When AlGa₂Ca [Pnma] is calculated with r2SCAN meta-GGA, the mean Bader basin volume (Ca) is 14.9 Å³, the mean Bader basin volume (Ga) is 28.0 Å³ and the mean Bader basin volume (Al) is 13.5 Å³.
When Ga₂BiSe₄ [P4/nnc] is calculated with r2SCAN+rVV10, the mean Bader charge (Bi) is 0.84 e, the mean Bader charge (Ga) is 1.07 e and the mean Bader charge (Se) is -0.75 e.
When VAs [I4₁md] is calculated with r2SCAN meta-GGA, the field gradient Vzz (V) is 1.62 ×10²¹ V/m², the field gradient's asymmetry (V) is 0.02, the quadrupole coupling size (V) is 2.04 MHz, the highest NQR line (V) is 0.436 MHz, the field gradient Vzz (As) is 3.61 ×10²¹ V/m² and the field gradient's asymmetry (As) is 0.55.
When PbAgNaF₆ [P4₂nm] is calculated with r2SCAN meta-GGA, the energy above hull is 20 meV/atom, the cohesive energy is 3.48 eV/atom, the density is 5.22 g/cm³ and the formation energy with spin-orbit coupling is -2.111 eV/atom.
We ran r2SCAN meta-GGA on NpH₃ [Cmc2₁] and found that its shear modulus is 50.3 GPa, its Young's modulus is 119 GPa, its Poisson ratio is 0.19, its density is 9.67 g/cm³, its hydrostatic bulk modulus is 63.3 GPa and its universal anisotropy index is 0.82. Experimentally, NpH3 (P-3c1) has a density of 9.64 g/cm³ (298 K).
When Zn₃PtBa [Imma] is calculated with r2SCAN meta-GGA, the resistivity times mean free path along worst axis is 35.1 ×10⁻¹⁶ Ω m².
We ran r2SCAN meta-GGA on YPd14In [P4/mmm] and found that its field gradient Vzz (Y) is -1.11 ×10²¹ V/m², its field gradient's asymmetry (Y) is 0.00, its field gradient Vzz (In) is -0.49 ×10²¹ V/m², its field gradient's asymmetry (In) is 0.00, its quadrupole coupling size (In) is 9.23 MHz and its highest NQR line (In) is 1.54 MHz.
When GaKI₄ [P2₁/c] is calculated with r2SCAN+rVV10, the field gradient Vzz (K) is -0.34 ×10²¹ V/m², the field gradient's asymmetry (K) is 0.35, the quadrupole coupling size (K) is 0.501 MHz, the highest NQR line (K) is 0.256 MHz, the field gradient Vzz (Ga) is -0.78 ×10²¹ V/m² and the field gradient's asymmetry (Ga) is 0.53.
We ran r2SCAN meta-GGA on the 193Ir Mössbauer parameters of Al₂PdIr₂CrTi₂ [P4̄m2] and found that its mean isomer shift against Ir metal is 0.87 mm/s.
When Pa2N2Po [I4/mmm] is calculated with r2SCAN meta-GGA, the field gradient Vzz (N) is 0.34 ×10²¹ V/m², the field gradient's asymmetry (N) is 0.00, the quadrupole coupling size (N) is 0.167 MHz, the highest NQR line (N) is 0.125 MHz, the field gradient Vzz (Po) is 0.60 ×10²¹ V/m² and the field gradient's asymmetry (Po) is 0.00.
When AlAcTeO₆ [P3̄1c] is calculated with r2SCAN meta-GGA, the mean Bader charge (Al) is 2.59 e, the mean Bader charge (Ac) is 2.44 e, the mean Bader charge (Te) is 3.44 e and the mean Bader charge (O) is -1.41 e.
When Os₂LaB₂ [Fddd] is calculated with r2SCAN meta-GGA, the absorption of a small sphere in water (400 to 700 nm) is 12 μm²/μm³ and the absorption of a small sphere in water (700 to 1350 nm) is 4.5 μm²/μm³.
We ran r2SCAN meta-GGA on tetragonal NbO₅P and found that its calculated band gap is 3.82 eV.
We ran r2SCAN meta-GGA on CeIr2B2 [Fddd] and found that its site moments (Ce) is 0.96 μB.
When ZnCo [P4/mmm] is calculated with r2SCAN meta-GGA, the colour CIELAB (L*) is 77, the colour CIELAB (a*) is 3, the colour CIELAB (b*) is 2 and the colour CIELAB (C*) is 4.
When MgHg4Se5 [I-4m2] is calculated with r2SCAN+rVV10, the states at the Fermi level per eV per atom of its element (Hg 5d) is 0.001 and the states at the Fermi level per eV per atom of its element (Se 4p) is 0.004.
We ran r2SCAN+U on Fe₃Li₄TeO₁₂ [P2] and found that its nearest neighbours (Fe–O) is 1.79 Å, its nearest neighbours (Te–O) is 1.87 Å and its nearest neighbours (Li–O) is 1.89 Å.
We ran r2SCAN+U on SnFeNi₂O₆ [R3] and found that its shear modulus is 73.2 GPa, its Young's modulus is 195 GPa, its Poisson ratio is 0.33, its density is 6.23 g/cm³, its hydrostatic bulk modulus is 194 GPa and its universal anisotropy index is 0.03.
When C8H10N4 [P21/c] is calculated with r2SCAN + SOC, the r2SCAN gap with the coupling is 3.08 eV.
We ran r2SCAN + SOC on LiGeBO4 [I-4] and found that its valence spin splitting is 3 meV and its conduction spin splitting is 0.00 meV.
We ran r2SCAN meta-GGA on SrFeOSe [Pnma] and found that its mean electron effective mass is 2.70 electron masses.
We ran r2SCAN meta-GGA on In₂PbS₄ [Pnma] and found that its formation energy is -0.75 eV per atom.
We ran r2SCAN meta-GGA on SnAg₂BaS₄ [I222] and found that its electrons per atom (filled shells, Sn 5p) is 2.0, its electrons per atom (filled shells, S 3p) is 4.9 and its band centre from the valence band top (filled shells, S 3p) is -3.45 eV.
When Ga₃Os [P4₂/mnm] is calculated with r2SCAN meta-GGA, the electron mass (in the ab plane) is 0.72 m_e and the electron mass (along c) is 0.83 m_e.